{"compound": "hexagonal As2MnSc6", "space_group": "P-62m, no. 189", "system": "(10-10) surface, 6.2 Å film", "method": "PBEsol+DMFT", "maximum PM-phase persistent d-shell moment [μ_B]": 0.346, "maximum short-time (τ = 0) d-shell moment [μ_B]": 2.114, "quasiparticle mass enhancement": 1.056}
{"compound": "CoNi2Al2", "space_group": "R-3m", "system": "(0001) surface, 9.7 Å film", "method": "DFT-PBEsol", "specific surface energy [J/m²]": 1.93}
{"compound": "V4W3Mn", "space_group": "P4/mmm", "system": "(110) surface, 8.5 Å film", "method": "DFT (LDA)", "average DOS within approximately ±0.2 eV of the Fermi level [states/eV per atom]": 0.895}
{"compound": "tetragonal Fe3Mn3NiPt", "space_group": "P4mm, no. 99", "system": "point defect Cr(Mn) (next to 4 Fe, 4 Mn and 4 Ni), 1 in 12", "method": "DFT-PBEsol", "remark": "doubtful", "unit cell dimension a [angstrom]": 3.545, "cell parameter along the c axis [angstrom]": 7.095, "average distance from the impurity site to the 12 nearest atoms [angstrom]": 2.475, "relative change in volume per atom [%]": 0.029}
{"compound": "orthorhombic O8TiZr3", "space_group": "Fmm2, no. 42", "system": "point defect Y(Zr) (4-fold site), 1 in 6", "method": "DFT-r2SCAN", "calculated largest Eg near the Fermi energy [eV]": 3.662, "calculated ε(lowest unoccupied) − ε(highest occupied) [eV]": 0.000}
{"compound": "triclinic AlAsCa2Ge", "space_group": "P-1, no. 2", "system": "point defect Pb(As), 1 in 6", "method": "PET-OMat-S (machine-learned potential)", "substitutional energy [eV]": 2.29}
{"compound": "TiTaC", "space_group": "R3m", "method": "HSE12", "average DOS within approximately ±0.4 eV of the Fermi level [states/eV per atom]": 0.386}
{"compound": "In8PAs7", "space_group": "Pm", "system": "neutral As vacancy (site 5 of 7), 32-atom cell, from the pure elements", "method": "SCAN+rVV10", "remark": "doubtful: it includes the strain energy of another functional's geometry", "formation energy E_f [eV]": 2.54}
{"compound": "monoclinic AlRbS2", "space_group": "C2/c, no. 15", "method": "DFT-HSE06", "unit cell dimension a [angstrom]": 7.588, "unit-cell edge length b [angstrom]": 11.75, "cell parameter along the c axis [angstrom]": 5.755, "calculated density [g cm⁻³]": 2.507, "mean NN distance [angstrom]": 2.571, "lattice angle β of the conventional cell [deg]": 114.2}
{"compound": "tetragonal CaPd5Si2Y", "space_group": "P4/mmm, no. 123", "system": "point defect Sc(Y), 1 in 4", "method": "r2SCAN+SOC", "remark": "doubtful: it includes the strain energy of another functional's geometry", "substitutional energy [eV]": 0.71}
{"compound": "hexagonal BaBiPt", "space_group": "P63/mmc, no. 194", "system": "(11-20) surface, 7.0 Å film", "method": "PET-MAD-S 1.6 (machine-learned potential)", "specific surface energy [J/m²]": 0.71}
{"compound": "triclinic Hf4S3Se3Te2", "space_group": "P1, no. 1", "system": "neutral point defect Se(S) (site 1 of 3), 24-atom cell, from the pure elements", "method": "DFT-r2SCAN", "remark": "doubtful: it includes the strain energy of another functional's geometry", "formation energy E_f [eV]": 0.38}